Simulation summary

We ran DFT (PBEsol) on HoFe2Ge2 in I4/mmm, No. 139 (compare: elements) (remark: 4f moments left out) and found that its maximum atomic moment m_max at the PBEsol level is 0.65 μB.